The Sn_Al defect (site 2 of 5) in La2AgAl7 (P-4m2, No. 115) (1 in 28) was studied in vdW-DF-cx, where its density of states within about 0.4 eV of the Fermi level equals 0.404 states/eV per atom.
Pd3Au4Bi (I4/mmm, No. 139) was studied in r²SCAN+SOC, where its density of states within about 0.4 eV of the Fermi level equals 0.468 states/eV per atom.
The neutral C_i defect in Hf2SnSb3 (P-4m2, No. 115) (24-atom cell) was studied in PBEsol, where its density of states within about 0.4 eV of the Fermi level equals 0.311 states/eV per atom.
Sn6GaGe8C3 (P1, No. 1) (middle pair) was studied in r2SCAN, where its density of states within about 0.4 eV of the Fermi level equals 0.112 states/eV per atom.
Re substituting for S (site 1 of 3) in Cu2C3S3 (P-1) (1 in 12) was studied in HISS, where its density of states within about 0.4 eV of the Fermi level equals 0.191 states/eV per atom.
Within HSE06, a neutral Mg vacancy in MgPd2Cu (P4/mmm) (32-atom cell) is found to have a density of states within about 0.4 eV of the Fermi level of 0.174 states/eV per atom.
HfZr2TiTe8 (P2/m, No. 10) was studied in HSE06+D3(BJ), where its density of states within about 0.4 eV of the Fermi level equals 0.214 states/eV per atom.
Within LDA, the neutral V_La defect (15-fold site) in Mg3La4Co2 (P2/m, No. 10) (36-atom cell) is found to have a density of states within about 0.4 eV of the Fermi level of 0.879 states/eV per atom.